PdPtHfS<sub>6</sub> (#8)
functional: optB86b-vdW
formation energy from the elements: -0.6 eV/atom

LaAlGeH (#129)
functional: PBEsol
formation energy from the elements: -0.6 eV/atom

Li<sub>4</sub>PdPt (#191)
functional: PBE
formation energy from the elements: -0.5 eV/atom

Tl<sub>2</sub>P<sub>2</sub>S<sub>6</sub> (#71)
functional: r²SCAN+rVV10
formation energy from the elements: -0.4 eV/atom

CuTeSe (#31)
functional: r²SCAN+rVV10
formation energy from the elements: -0.1 eV/atom

BaAlSn (#187)
functional: r²SCAN+rVV10
formation energy from the elements: -0.6 eV/atom

CdTl<sub>3</sub>Bi (#107)
functional: r²SCAN+rVV10
formation energy from the elements: 0.0 eV/atom

LiZnIn (#62)
functional: r2SCAN
formation energy from the elements: -0.2 eV/atom

BaBiBr (#139)
functional: r²SCAN+rVV10
formation energy from the elements: -1.7 eV/atom

Ru<sub>2</sub>VGa (#123)
functional: r2SCAN
formation energy from the elements: -0.5 eV/atom

BaCdSbP (#139)
functional: r²SCAN+rVV10
formation energy from the elements: -0.8 eV/atom

K<sub>4</sub>Cl (#164)
functional: PBE
formation energy from the elements: -0.8 eV/atom

K<sub>3</sub>NbSe<sub>4</sub> (#217)
functional: HSE06
formation energy from the elements: -1.2 eV/atom

Mn<sub>2</sub>FeNi<sub>2</sub> (#139)
functional: r2SCAN
formation energy from the elements: -0.1 eV/atom

BaW<sub>2</sub>P<sub>2</sub> (#187)
functional: r2SCAN
formation energy from the elements: -0.6 eV/atom

HTeO<sub>2</sub>F (#19)
functional: r²SCAN+D4
formation energy from the elements: -1.4 eV/atom

PbBr<sub>2</sub>Cl<sub>2</sub> (#12)
functional: r²SCAN+rVV10
formation energy from the elements: -0.8 eV/atom

InSn<sub>2</sub>I<sub>5</sub> (#140)
functional: r²SCAN+rVV10
formation energy from the elements: -0.5 eV/atom

CuScTe<sub>2</sub> (#12)
functional: HSE06+D3
formation energy from the elements: -1.0 eV/atom

Cd<sub>2</sub>P<sub>2</sub>Se<sub>6</sub> (#162)
functional: rev-vdW-DF2
formation energy from the elements: -0.3 eV/atom

Ra<sub>2</sub>ZrSe<sub>4</sub> (#62)
functional: r²SCAN+rVV10
formation energy from the elements: -1.9 eV/atom

Sc<sub>4</sub>Ru<sub>3</sub>Cl<sub>2</sub> (#139)
functional: r²SCAN+rVV10
formation energy from the elements: -1.1 eV/atom

Na<sub>6</sub>HSe<sub>2</sub>F (#225)
functional: r²SCAN+rVV10
formation energy from the elements: -1.4 eV/atom

LaAc<sub>2</sub>In (#123)
functional: r²SCAN+rVV10
formation energy from the elements: -0.3 eV/atom

RbCu<sub>4</sub>PoS<sub>2</sub> (#166)
functional: r2SCAN
formation energy from the elements: -0.4 eV/atom

Ba<sub>3</sub>BiO (#221)
functional: r2SCAN
formation energy from the elements: -1.7 eV/atom

LiGa<sub>2</sub>Al<sub>3</sub> (#123)
functional: r2SCAN
formation energy from the elements: -0.1 eV/atom

RaAg<sub>2</sub> (#227)
functional: r2SCAN
formation energy from the elements: -0.1 eV/atom

Cu<sub>2</sub>ZnCl<sub>4</sub> (#121)
functional: r²SCAN+rVV10
formation energy from the elements: -0.9 eV/atom

SnSO<sub>4</sub> (#62)
functional: r2SCAN
formation energy from the elements: -1.5 eV/atom
lab value: formation enthalpy = -887 kJ/mol

Cs2PtCl4F (#123)
functional: r²SCAN+rVV10
formation energy from the elements: -1.7 eV/atom

BaCdAsH (#156)
functional: r2SCAN
formation energy from the elements: -0.8 eV/atom